Simulation summary

Task: estimate the TM result for a sheet of InAlS3 [Cmc21] (2 layers).
Answer: E_vac − E_VBM 6.9 eV

Q: What does N12 give for a nanosheet of Se10 Sn2 Ti1 Zr2 [C2/m] (N = 2 layers)?
A: The E_vac − E_VBM is 5.4 eV.